Calculated properties

DFT (r2SCAN) predicts that monoclinic PdAgCu₃ (C2/c, monoclinic) has a density of 10.09 g/cm³, a mean distance to the nearest neighbour of 2.594 Å, a lattice constant a of 4.458 Å, a lattice constant b of 13.77 Å, a lattice constant c of 4.461 Å and a β of the conventional cell of 103.2 °.
DFT (r2SCAN) gives monoclinic ZrTa₃Si₃Ge (Pm, monoclinic) a density of 10.26 g/cm³, a mean distance to the nearest neighbour of 2.530 Å, a lattice constant a of 5.064 Å, a lattice constant b of 3.779 Å, a lattice constant c of 7.143 Å and a β of the conventional cell of 110.5 °.
r2SCAN+rVV10 gives trigonal InBNSb (P3m1, trigonal) a density of 6.198 g/cm³, a mean distance to the nearest neighbour of 2.051 Å, a lattice constant a of 3.409 Å, a lattice constant c of 20.88 Å and a mean distance from the In site to its first shell of neighbours of 2.953 Å.
DFT (r2SCAN) predicts that tetragonal ScMn₂Zn₄ (I4/mmm, tetragonal) (remark: not the ground state; doubtful: two programs disagree under PBEsol) has a density of 6.353 g/cm³ and a mean distance to the nearest neighbour of 2.579 Å.
DFT (r2SCAN) predicts that monoclinic HfZrGe₂O₈ (Pm, monoclinic) has a density of 6.615 g/cm³, a mean distance to the nearest neighbour of 1.836 Å, a lattice constant a of 5.496 Å, a lattice constant b of 3.646 Å, a lattice constant c of 6.927 Å and a β of the conventional cell of 101.0 °.
r2SCAN+rVV10 predicts that orthorhombic AuNCO (Cmcm, orthorhombic) has a density of 6.591 g/cm³, a mean distance to the nearest neighbour of 1.405 Å, a lattice constant a of 3.203 Å, a lattice constant b of 13.49 Å, a lattice constant c of 5.572 Å and a mean distance from the Au site to its 2 nearest neighbours of 2.052 Å.
DFT (r2SCAN) predicts that orthorhombic Lu₄CTe₃ (Cmmm, orthorhombic) has a density of 9.255 g/cm³, a mean distance to the nearest neighbour of 2.679 Å, a lattice constant a of 8.344 Å, a lattice constant b of 11.83 Å, a lattice constant c of 3.980 Å and a mean distance from the Te site to its 6 nearest neighbours of 3.077 Å.
DFT (r2SCAN) predicts that TaV3Pd4 (Amm2) has a density of 10.68 g/cm³ and a mean distance to the nearest neighbour of 2.600 Å.